DFT results

Task: estimate the DFT-r2SCAN result for silver tetrafluoroborate (space group Pnma, No. 62).
Answer: rms displacement u_rms of Ag along [100] at T = 298 K 0.131 Å, rms displacement of Ag along the b axis at 298 K 0.192 Å, rms vibrational amplitude of silver in the c direction at 298 K 0.154 Å, rms displacement u_rms of B along [100] at T = 298 K 0.131 Å, rms displacement of B along the b axis at 298 K 0.141 Å and rms vibrational amplitude of boron in the c direction at 298 K 0.126 Å

Task: estimate the DFT-r2SCAN result for TiPd4Al5 (space group P4/mmm).
Answer: rms vibrational amplitude of titanium in the c direction at 298 K 0.070 Å, rms thermal displacement of Ti atoms normal to the c axis at 298 K 0.072 Å, rms vibrational amplitude of palladium in the c direction at 298 K 0.097 Å, rms thermal displacement of Pd atoms normal to the c axis at 298 K 0.084 Å, rms vibrational amplitude of aluminum in the c direction at 298 K 0.079 Å and rms thermal displacement of Al atoms normal to the c axis at 298 K 0.080 Å

Q: What does DFT-r2SCAN give for Be1 In1 La3 S7 (space group P63, No. 173)?
A: The rms vibrational amplitude of lanthanum in the c direction at 298 K is 0.107 Å, the rms thermal displacement of La atoms normal to the c axis at 298 K is 0.092 Å, the rms vibrational amplitude of beryllium in the c direction at 298 K is 0.097 Å, the rms thermal displacement of Be atoms normal to the c axis at 298 K is 0.107 Å, the rms vibrational amplitude of indium in the c direction at 298 K is 0.078 Å and the rms thermal displacement of In atoms normal to the c axis at 298 K is 0.096 Å.

Q: What does r2SCAN+rVV10 give for Ba3 Gd1 In1 S6 (space group R-3c, No. 167)?
A: The rms vibrational amplitude of sulfur in the c direction at 298 K is 0.092 Å and the rms thermal displacement of S atoms normal to the c axis at 298 K is 0.100 Å.